DFT results

* Pt₂C₂O₂Cl₃ (P1), no spin: r2SCAN+D4 D_calc 5.01 g/cm³